Computed values

With r2SCAN, we obtain for CuV5O12 (copper vanadium oxide) (C2) a formation energy of -2.4 eV per atom.

With band alignment in G0W0 (on r²SCAN's bands), we obtain for the (001) face of HeBa3In2O6 (I4/mmm) a G0W0 ionization potential of 5.52 eV and an EA (G0W0, most stable surface) of 1.70 eV.

Calculations on intermetallic La6Rh3Pt (P21/m) with r2SCAN yield a ρ of 7.67 g/cm³, a signed distance to the hull of all other phases (positive above) of 17 meV/atom, a cohesive energy per atom of 5.33 eV per atom and a total DOS at the Fermi energy of 0.72 per eV per atom.

With r²SCAN+U, we obtain for Fe13Ti7O30 (iron titanium oxide) (P1) a shear modulus μ of 74 GPa and a Young's modulus of 197 GPa.

Calculations on Sc6ReO12 (scandium rhenium oxide) (R-3) with r2SCAN yield an incompressibility of 179 GPa.

With r2SCAN, we obtain for Y3Te2 (yttrium telluride) (Pnma) a net magnetization of 0.0 μB per atom.

With r²SCAN+rVV10, we obtain for CsTi2OTe2 (P4/mmm) a shear modulus μ of 35 GPa and a Young's modulus of 83 GPa.

Calculations on the (112) face of intermetallic Y2Ni2Ga (Immm) (NM calculation) with r2SCAN yield an electron work function of 3.5 eV.

Calculations on the dilute limit of Ni doping in Ti4BN2 (Cmcm) with r2SCAN yield an enthalpy of solution of Ni of -0.15 eV, an E_sol(Ni) at the solubility limit of 0.44 eV and a change in supercell volume due to one Ni atom of 6.0 Å^3.

With r²SCANh, we obtain for TiV2O4 (titanium vanadium oxide) (Fd-3m) a formation energy of -2.9 eV per atom.

With r2SCAN, we obtain for the point defect He_i in Ti3FeAs2 (titanium iron arsenide) (P-4m2) an E_bind (single He interstitial) of -3.17 eV, an effective volume of one added helium atom of 7.6 Å^3 and a net cell magnetic moment change ΔM for one added He atom of 0.00 μB.

With HSE06, we obtain for K5CuSb2 (potassium copper antimonide) (R-3m) a calculated band gap Eg of 1.5 eV.

Calculations on the (321) face of La4As3 (lanthanum arsenide) (I-43d) with r2SCAN yield a surface energy of 0.9 J/m2.

With r2SCAN, we obtain for Rb2SiSb2 (Ibam) an incompressibility of 17 GPa.

Calculations on the (100) face of intermetallic Ca6MgAg2 (Immm) with r2SCAN yield a surface energy of 0.6 J/m2.

With r2SCAN, we obtain for the (01-13) face of intermetallic Ir2Pd (P-3m1) an electron work function of 4.9 eV.

Calculations on the (100) face of SiAs4Se8 (F-43m) with the study of adsorption in HSE06 (starting from r²SCAN+rVV10's structures) yield an O adsorption energy (HSE06) of 1.45 eV, a S adsorption energy (HSE06) of 1.24 eV and a HSE06 adsorption energy difference ΔE_O* − ΔE_S* of 0.21 eV.

With r²SCAN+rVV10, we obtain for the (0001) face of 1T-TiSeS (P3m1) a surface energy of 0.2 J/m2.

With r2SCAN, we obtain for HfFeGe (hafnium iron germanide) (P-62m) a V/N of 16 Å3/atom.

With r²SCAN+rVV10, we obtain for the (121) face of NaTl3Se4 (sodium thallium selenide) (P2/c) a VBM depth below vacuum of 5.0 eV.

As measured, ZnO (F-43m) has a band gap of 3.27 eV (zinc blende). With DD-RSH-CAM with spin-orbit coupling, we obtain for zinc blende ZnO a calculated band gap Eg of 3.7 eV.

With r2SCAN, we obtain for the (40-1) face of Tl2PbZrS4 (thallium lead zirconium sulfide) (C2/c) a surface energy of 0.3 J/m2.

Calculations on NaCuSe (sodium copper selenide) (P4/nmm) with HSE06 yield a calculated minimum direct energy gap of 1.29 eV.

Calculations on CuHg2BS4 (I-42m) with r²SCAN+rVV10 yield a V/N of 19 Å3/atom.